DFT results

Task: estimate the GGA-PBEsol result for Zn-Ta co-doped wurtzite AlN with 16.7% Zn and 8.33% Ta on the cation sites (fully relaxed, single Al36Zn8Ta4N48 SQS) (remark: the same calculation in HSE06 missed its lab check).
Answer: calculated energy gap (counting any defect levels) 1.54 eV

Q: What does DLPNO-CCSD(T)/CBS//B3LYP-D4 plus ωB97M-V/SMD solvation give for the aqueous cleavage of the Si-Cl bond of Si(OSiH3)(OH)2-Cl (a cluster model of SiO2 with leftover Cl) by HF (3 additional explicit water molecules, 1 M etchant, associative mechanism) (remark: this method missed its lab check)?
A: The Gibbs energy of activation at 25 °C taken as the largest increase from the reactants or any preceding minimum is 54.0 kJ mol⁻¹ and the log₁₀(k_TST/s⁻¹) per bond (25 °C, [etchant] = 1 M) is 3.3.

Q: What does r2SCAN+rVV10 give for the reaction Si-N + NH3 → Si-NH2 + H-N of one molecule with one Si-N bond in silicon-rich amorphous SiN:H containing 13 at.% hydrogen (modeled as Si52N56H16) (at one 1.75 Å bond picked for a low transition state, with the attacked Si bonded to 3 N and 1 Si, and the leaving N to 1 H and 2 Si at angles of 109° and 123° to the bond, in the product) (remark: the glass is a bond-switching model; the attacked bond doesn't fully break)?
A: The Bader charge on the attacked Si atom is 2.64 e, the Bader charge q(N) of the leaving atom is -1.67 e, the net atomic charge of the molecule's N from Bader analysis is -1.58 e and the Bader effective charge of the H atom that undergoes transfer is 0.44 e.

Task: estimate the PBEsol ΔSCF on r2SCAN+rVV10 geometries result for a surface Si atom (bonded to 3 O, and to F of the adsorbate; 2.3 Å below the adsorbate-free surface's top heavy atom) beside reacted F2 (split into CH3F (with CH3 from the slab, with no bond to the surface) and F (on Si)) on α-cristobalite SiO2(101) slab with 4.9 Si-bound CH3 per nm² of surface (at a coverage of 0.61/nm²) (remark: its lab check passed, but had no case like this; other products may be lower).
Answer: EB(Si 2p3/2) (adsorbate-free surface E_vac = 0, calibrated to one experimental line) 107.90 eV and Si 2p3/2 chemical shift referenced to the substrate's own Si 2p3/2 line 0.68 eV

Task: estimate the r²SCAN result for an In atom (bonded to 6 O; 2.87 Å from the defect) at interstitial H (charge +1; as a hydroxyl; nearest metals Ga at 2.4 Å, Zn at 2.6 Å, In at 2.7 Å, Ga at 2.8 Å and In at 2.9 Å) in a-InGaZnO (In:Ga:Zn = 2:2:1) (remark: such values missed their lab check, which had only other elements; a learned potential made the glass).
Answer: quadrupole coupling constant C_Q of ¹¹⁵In -154 MHz and asymmetry ηQ of the quadrupole coupling tensor 0.37

Task: estimate the DD-RSH-CAM result for Ta replacing Cd in greenockite (CdS).
Answer: minimum Ta–S interatomic distance in charge state +3 2.29 Å, magnitude of the Ta displacement from its lattice site for defect charge +3 0.02 Å, minimum Ta–S interatomic distance in charge state +2 2.35 Å and magnitude of the Ta displacement from its lattice site for defect charge +2 0.03 Å

Task: estimate the r²SCAN result for the vacancy–S complex (V_{O}–S_{O}) in monoclinic HfO2 (charge 0, on the O site with 3 Hf at 2.04 to 2.14 Å, atom: Hf with 5 O at 2.03 to 2.32 Å and 1 S at 2.36 Å, 2.2 Å from the defect).
Answer: ground-state partial charge on hafnium from Bader analysis 2.29 e and Bader charge difference Δq of Hf (defective minus pristine crystal) -0.36 e

Q: What does HSE06 on r2SCAN geometries give for an O atom (bonded to 1 In and 3 Zn; 3.27 Å from the defect) at an O vacancy holding one H (charge -1; as H on metal; the missing O was bonded to 1 In and 2 Zn; nearest metals Zn at 1.9 Å, Zn at 2.2 Å, In at 2.4 Å, In at 2.8 Å and Zn at 3.1 Å) in amorphous In-Ga-Zn oxide (In:Ga:Zn = 2:1:3) (remark: such values missed their lab check; a learned potential made the glass; it may ionize in a larger cell; metals trap two of the electrons, and in HSE06 such forms are almost never as stable as charge +1)?
A: The ¹⁷O C_Q is -1.58 MHz.

Task: estimate the r2SCAN+rVV10 with HSE06 band edges result for the H interstitial in 2H-MoS2 in No. 194 (remark: a charge may not be stable; such peaks were too low in GaN; not checked against measurements).
Answer: emission maximum assuming radiative hole capture by a center of charge 0 0.45 eV

Task: estimate the r²SCAN result for an In atom (neighbours O at 2.01, 2.05, 2.10 and 2.18 Å; nearest metal In at 3.25 Å; 2.27 Å from the defect) at an O vacancy (charge +1; the missing O was bonded to 4 In; nearest metals In at 2.2 Å, In at 2.3 Å, In at 2.3 Å, In at 2.4 Å and In at 3.6 Å) in amorphous ternary oxide containing indium and gallium in a mole ratio of 3 to 1 (remark: a learned potential made the glass; it may ionize in a larger cell; this form is never the stable one in HSE06).
Answer: s contribution to the local spin moment in the PAW sphere 0.015 electrons, p spin population ρp inside the atom's PAW sphere 0.012 electrons and d component of the site-projected spin magnetisation (PAW sphere) 0.007 electrons

Q: What does rev-vdW-DF2 give for *CH3OH → *CH2OH + *H over Pt(111) (remark: this method missed its lab check)?
A: The Ea from the adsorbed reactant is 0.64 eV and the transition-state energy referenced to the vapour-phase reactant is 0.06 eV.

Task: estimate the DD-RSH-CAM result for H replacing O in ferroelectric LiTaO3.
Answer: minimum H–Ta interatomic distance in charge state +1 2.04 Å, magnitude of the H displacement from its lattice site for defect charge +1 0.07 Å, minimum H–Ta interatomic distance in charge state 0 1.97 Å and magnitude of the H displacement from its lattice site for defect charge 0 0.05 Å

Q: What does PBE0-D3(BJ) give for gaseous [Y(SMe)3]2?
A: The dipole moment is 0.02 D, the ε_HOMO is -6.57 eV, the calculated H-L gap is 4.70 eV, the ZPE is 616.9 kJ mol⁻¹, the molar entropy under standard conditions of pressure, 298 K is 740 J/(mol K) and the harmonic wavenumber of the strongest infrared band is 351 cm-1.

Q: What does ωB97M-V//ωB97X-D3(BJ) give for the gas-phase dissociation EtCpH⁺ → C7H9 (SMILES C[CH]C1=CC=CC1) + H⁺ (parent molecule: 1-ethylcyclopentadiene) (remark: not checked against measurements)?
A: The dissociation energy at 0 K is 9.02 eV.

Q: What does RPBE give for indium cluster (n = 3) on a bare TiN(111) substrate with an titanium-terminated surface (most stable configuration found, no reaction with the surface) (remark: the same calculation in r2SCAN+rVV10 missed its lab check; the slab's magnetism may be an artefact)?
A: The per-atom atomization energy of the supported cluster, to free atoms and the bare surface is 2.70 eV.

Q: What does PBEsol on r2SCAN+rVV10 geometries give for an isolated slab with 6 metal-atom layers built from bulk P42/nmc HfO2 in the (101) orientation (indexed on a 3.6 × 3.6 × 5.2 Å cell, 1×2 cell, bare, doped with 2 La for Hf and 1 O vacancy per 89 Å² cell, dopants in the outermost cation layer) (remark: not checked against measurements; the doped film is only metastable)?
A: The ΔE_sol(La) (hex. La2O3 in, monoclinic HfO2 out) is -1.629 eV per La and the change in E_vac(dopant side) − E_vac(far side) due to doping is -0.59 eV.